O vacancy near the SiO2/4H-SiC(1-100) interface, at a depth of 0.4 Å in amorphous SiO2 from interface 1, 2-fold coordinated by Si by DFT-HSE06 (remark: one site in one model; a metastable level; this method missed its lab check; includes rebonding) → Franck–Condon level for +2 → +1 above the valence band top of 4H-SiC 2.04 eV, E_relax after vertical transition (+2 → +1) 1.40 eV, configuration coordinate displacement ΔQ for the +2/+1 transition 11.0 amu^½ Å